formula, case, method, remark, "log10 k_fwd (k_fwd in s⁻¹, adsorbed reactant) at 250 °C"
bare a-HfO2, "reaction [C2H6N]* + Ru(tmm)(CO)3 → [C2H6N]Ru(tmm)(CO)2* + CO (Ru(tmm)(CO)3 = tricarbonyl(trimethylenemethane)ruthenium) at a full inhibitor layer of (dimethylamino)trimethylsilane (bound by SiMe3(NMe2) → SiC3H9* + C2H6N*; 0.8 per nm²), in-plane cell area 1.19 nm², pressure of the gas 10 Pa", transition-state theory on HSE06-D3(BJ)//r2SCAN+rVV10, not checked against measurements; an unconfirmed saddle; one patch of a glass that a learned potential made; with estimated vibrations, -9.8